First-principles data

crystal	space group	functional	remark	highest Γ-point phonon frequency [1/cm]
YHf2N3	I4/mmm	DFT-r2SCAN	without LO-TO splitting	520